Computed values

We ran r²SCAN on a CSScY(11-20) slab (R3m) (7.1 Å thick layer) and found that its calculated energy band gap is 0.99 eV. We ran MACE-MPA-0 (machine-learned potential) on an IrLi2Si3(10-10) slab (P63/mmc) (8.6 Å thick layer) and found that its surface formation energy is 0.71 J/m2. We ran r²SCAN on IrMnTi4 (P4/mmm) (remark: doubtful) and found that its V/N is 15.0 A^3/atom. We ran r²SCAN on a Cu7Ga2Zn2(010) slab (Imm2) (16.2 Å thick layer) and found that its WF is 4.41 eV.